SrNiGe3 [I4mm], (101) surface, ending in half a plane of Sr over Ge and Ge by r²SCAN => WF 2.67 eV
ZnAs2 (zinc diarsenide) [P21/c, no. 14], Si atom occupying an As lattice site (Si(As)), 4e position (0.39, 0.58, 0.72), grown under conditions most conducive to this defect by r2SCAN with HSE06 band edges => formation energy in the 0 charge state with the Fermi level at the valence band maximum 1.40 eV, formation energy in the -1 charge state with the Fermi level at the valence band maximum 1.43 eV
NH4ScAs2O7 [P21/c], Mg on Sc's site by HSE06 (remark: further charges may be stable; The perfect crystal gains by a distortion that a defect or a carrier set off in another calculation, so it is probably unstable at 0 K, and these numbers are for the undistorted form) => (+/0) charge transition level above the VBM 0.81 eV, (+/0) charge transition level below the CBM 5.08 eV, (0/-) charge transition level above the VBM 0.97 eV, (0/-) charge transition level below the CBM 4.92 eV
Sc2TeO6 (scandium tellurate) [P42/mnm, no. 136], N atom occupying an O lattice site (N(O)), 8j site at (0.31, 0.31, 0.35), most favorable growth conditions for the defect by r2SCAN with HSE06 band edges => formation energy in the +1 charge state with the Fermi level at the valence band maximum 3.69 eV, formation energy in the 0 charge state with the Fermi level at the valence band maximum 4.50 eV, formation energy in the -1 charge state with the Fermi level at the valence band maximum 6.66 eV
2H-tungsten(IV) selenide, Cl atom occupying a Se lattice site (Cl(Se)) by HSE06 (remark: at or just beyond a band edge in HSE06) => (0/-) charge transition level above the VBM 1.50 eV, (0/-) charge transition level below the CBM -0.05 eV
C (carbon) [Fd-3m, no. 227], diffusion of interstitial H, diamond-cubic, charge state -1 by r²SCAN => energy barrier for three-dimensional migration 2.48 eV
titanium niobium sulfide Ti3NbS8 [R-3m, no. 166] by r2SCAN+rVV10 => single-layer thickness (outermost atoms, center to center) 2.89 Å, monolayer strain on release from the crystal 0.0 %, d_interlayer (bulk) 5.95 Å, min. interlayer contact length 3.61 Å
PrOBr (praseodymium oxide bromide) [P4/nmm, no. 129], O vacancy (V(O)) by HSE06 (remark: further charges may be stable; 4f levels left out) => (2+/+) charge transition level above the VBM 2.61 eV, (2+/+) charge transition level below the CBM 2.91 eV, (+/0) charge transition level above the VBM 3.57 eV, (+/0) charge transition level below the CBM 1.96 eV
calcium tin germanide Ca6Sn2Ge [P-62m, no. 189], (10-10) facet, terminated by Ca over Sn by r²SCAN => shift of the outer Ca atoms toward the vacuum, relative to the slab midplane -0.09 Å
bixbyite diindium trioxide, vacancy–H defect pair (V(O)–H(i)) by HSE06 (remark: the atom fills the vacancy; shallow levels aren't counted) => minimum stable defect charge q 1 e
cristobalite-like boron orthophosphate, O vacancy (V(O)), growth conditions giving the lowest defect formation energy by r2SCAN with HSE06 band edges (remark: further charges may be stable) => formation energy in the +2 charge state with the Fermi level at the valence band maximum -3.76 eV, formation energy in the +1 charge state with the Fermi level at the valence band maximum -1.48 eV, formation energy in the 0 charge state with the Fermi level at the valence band maximum 1.35 eV
KCl, K migration by the vacancy mechanism, rock-salt, charge -1 by CCSD(T) embedded in RPA+ => migration barrier for a nearest-neighbor hop of 4.45 Å 0.70 eV
barium zirconium titanium oxide Ba4Zr3TiO12 [P4/mmm, no. 123], (101) facet, terminated by O (out of BaO) over TiO (out of TiO2), O (out of BaO), ZrO (out of ZrO2) and BaO, from the bulk band edges by r²SCAN => EA 4.05 eV
silver tantalum oxide Ag2Ta4O11 [R-3c, no. 167], interstitial Ag (Ag(i)), equilibrated with the crystal's decomposition phases by r2SCAN with HSE06 band edges => E_form (EF at midgap) 1.51 eV
Nb-Pt-Zn compound NbPt2Zn [P4/mmm, no. 123], (101) facet, terminated by half a layer of Zn over Pt by r²SCAN => WF 4.74 eV
Heusler YPd2In(100), terminated by half a layer of Pd over YIn by r²SCAN => WF 4.09 eV